{"formula": "GaAl3B2P6", "sg": "No. 8", "xc": "PBE", "harmonic average of the effective mass of holes over crystal directions [m₀]": 0.381}
{"formula": "Pb2RuNbO6", "sg": "No. 123", "case": "biaxial ε∥ = +1%, (001) plane", "xc": "PBE", "cell volume per atom [A^3/atom]": 13.4}
{"formula": "MoRe", "sg": "No. 156", "xc": "PET-OMAD-S (machine-learned potential)", "cell volume per atom [A^3/atom]": 15.1}
{"formula": "Mg2Cd", "sg": "No. 225", "xc": "LDA", "N(E) within ~0.2 eV of EF [states/eV per atom]": 0.464, "Fermi-surface average of vF [10⁵ m/s]": 9.898}
{"formula": "MgZnO2", "sg": "No. 115", "case": "biaxial ε∥ = -2%, (001) plane", "xc": "PBE", "remark": "without LO-TO splitting", "ω_max(Γ) [cm-1]": 531}
{"formula": "B2Al2P3As", "sg": "No. 38", "xc": "PET-OMAD-S+D3(BJ) (machine-learned potential)", "remark": "without LO-TO splitting", "ω_max(Γ) [cm-1]": 662}
{"formula": "GaAl2As3", "sg": "No. 156", "case": "biaxial ε∥ = +1%, (11-20) plane", "xc": "PBEsol", "strain energy Es [meV atom⁻¹]": 2.062, "mean biaxial stress (tension positive) [GPa]": 1.460}
{"formula": "KO4I", "sg": "No. 88", "xc": "PBEsol+D3", "formation energy from the elements [eV atom⁻¹]": -0.71, "expt.": "formation enthalpy -461 kJ/mol, or -0.796 eV/atom (298 K)"}
{"formula": "CrGeTe3", "case": "sheet, +1.2% biaxial strain in its plane", "xc": "r2SCAN", "total magnetic moment per atom [Bohr magnetons per atom]": 0.60}
{"formula": "Sn3N4", "sg": "No. 159", "xc": "PET-OMat-S+D3(BJ) (machine-learned potential)", "compression modulus [GPa]": 100, "expt.": "Sn3N4 (γ, spinel, Fd-3m): bulk modulus 149 GPa (equation of state)"}
{"formula": "AgInOTe", "sg": "No. 156", "case": "fixed AgInOSe cell", "xc": "PBE+D3(BJ)", "N(E) within ~0.2 eV of EF [states/eV per atom]": 0.432}
{"formula": "MoPI", "sg": "P-6m2", "xc": "rev-vdW-DF2", "cell volume per atom [A^3/atom]": 20.7}